DFT results

r2SCAN predicts that La2Pt4GeP3 (space group P-4m2, tetragonal) has a 5d-projected local density of states at the Fermi level per eV per lanthanum atom of 0.31, a 4f-projected local density of states at the Fermi level per eV per lanthanum atom of 0.075, a 5d-projected local density of states at the Fermi level per eV per platinum atom of 0.28, a 4s-projected local density of states at the Fermi level per eV per germanium atom of 0.071, a 4p-projected local density of states at the Fermi level per eV per germanium atom of 0.27 and a 3p-projected local density of states at the Fermi level per eV per phosphorus atom of 0.28.

r2SCAN predicts that V5As3 (space group I4/mcm) has a 3d-projected local density of states at the Fermi level per eV per vanadium atom of 0.95, a 4s-projected local density of states at the Fermi level per eV per arsenic atom of 0.010 and a 4p-projected local density of states at the Fermi level per eV per arsenic atom of 0.073.

r2SCAN predicts that La2Rh4SnAs3 (space group P-4m2, tetragonal) has a 4p-projected local density of states at the Fermi level per eV per arsenic atom of 0.43.

r2SCAN predicts that La2Ir3ZnP4 (space group P-4m2) has a 5d-projected local density of states at the Fermi level per eV per lanthanum atom of 0.34, a 4f-projected local density of states at the Fermi level per eV per lanthanum atom of 0.086, a 5d-projected local density of states at the Fermi level per eV per iridium atom of 0.36, a 3d-projected local density of states at the Fermi level per eV per zinc atom of 0.012 and a 3p-projected local density of states at the Fermi level per eV per phosphorus atom of 0.21.

r2SCAN gives La2RhZn16 (space group R3m, rhombohedral) a 5d-projected local density of states at the Fermi level per eV per lanthanum atom of 1.11, a 4f-projected local density of states at the Fermi level per eV per lanthanum atom of 0.13, a 4d-projected local density of states at the Fermi level per eV per rhodium atom of 0.57 and a 3d-projected local density of states at the Fermi level per eV per zinc atom of 0.010.

r2SCAN predicts that CrMnFeAs (space group F-43m, cubic) has a 3d-projected local density of states at the Fermi level per eV per chromium atom of 0.37, a 3d-projected local density of states at the Fermi level per eV per manganese atom of 0.026, a 3d-projected local density of states at the Fermi level per eV per iron atom of 0.55, a 4s-projected local density of states at the Fermi level per eV per arsenic atom of 0.028 and a 4p-projected local density of states at the Fermi level per eV per arsenic atom of 0.058.

r2SCAN predicts that La4Ni2Cu5 (space group P2/m) has a 5d-projected local density of states at the Fermi level per eV per lanthanum atom of 1.00, a 4f-projected local density of states at the Fermi level per eV per lanthanum atom of 0.098, a 3d-projected local density of states at the Fermi level per eV per nickel atom of 0.42 and a 3d-projected local density of states at the Fermi level per eV per copper atom of 0.078.

r2SCAN gives Ba4Cd3Tl (space group I4/mmm, tetragonal) a 5d-projected local density of states at the Fermi level per eV per barium atom of 0.77, a 4d-projected local density of states at the Fermi level per eV per cadmium atom of 0.006, a 6s-projected local density of states at the Fermi level per eV per thallium atom of 0.039 and a 6p-projected local density of states at the Fermi level per eV per thallium atom of 1.28.

r2SCAN predicts that MgNb2Ru5B2 (space group P4/mbm, tetragonal) has a 4d-projected local density of states at the Fermi level per eV per niobium atom of 0.54, a 4d-projected local density of states at the Fermi level per eV per ruthenium atom of 0.71 and a 2p-projected local density of states at the Fermi level per eV per boron atom of 0.094.

r2SCAN predicts that CaAg4Al4 (space group I4/m, tetragonal) has a 3d-projected local density of states at the Fermi level per eV per calcium atom of 0.28, a 4d-projected local density of states at the Fermi level per eV per silver atom of 0.024 and a 3p-projected local density of states at the Fermi level per eV per aluminum atom of 0.19.

r2SCAN predicts that LaMgCuSn2 (space group I-4m2, tetragonal) has a 5d-projected local density of states at the Fermi level per eV per lanthanum atom of 1.10, a 4f-projected local density of states at the Fermi level per eV per lanthanum atom of 0.20, a 3d-projected local density of states at the Fermi level per eV per copper atom of 0.14, a 5s-projected local density of states at the Fermi level per eV per tin atom of 0.090 and a 5p-projected local density of states at the Fermi level per eV per tin atom of 0.41.

r2SCAN gives Ba2Ni2Zn7 (space group P-1, triclinic) a 5d-projected local density of states at the Fermi level per eV per barium atom of 0.71, a 3d-projected local density of states at the Fermi level per eV per nickel atom of 0.46 and a 3d-projected local density of states at the Fermi level per eV per zinc atom of 0.007.

r²SCAN+rVV10 predicts that Eu3O(OH)4 (space group P-3m1, trigonal) has a 5d-projected local density of states at the Fermi level per eV per europium atom of 0.020, a 4f-projected local density of states at the Fermi level per eV per europium atom of 0.73, a 2p-projected local density of states at the Fermi level per eV per oxygen atom of 0.014 and a 1s-projected local density of states at the Fermi level per eV per hydrogen atom of 0.002.

r2SCAN gives ScMg2Co9 (space group R-3m, rhombohedral) a 3d-projected local density of states at the Fermi level per eV per scandium atom of 0.66 and a 3d-projected local density of states at the Fermi level per eV per cobalt atom of 0.72.

r2SCAN gives Nb2V3Si (space group R-3m, rhombohedral) a 4d-projected local density of states at the Fermi level per eV per niobium atom of 0.61, a 3d-projected local density of states at the Fermi level per eV per vanadium atom of 0.99 and a 3p-projected local density of states at the Fermi level per eV per silicon atom of 0.11.

r2SCAN predicts that Ru3Pt2 (space group C2/m, monoclinic) has a 4d-projected local density of states at the Fermi level per eV per ruthenium atom of 1.25 and a 5d-projected local density of states at the Fermi level per eV per platinum atom of 0.64.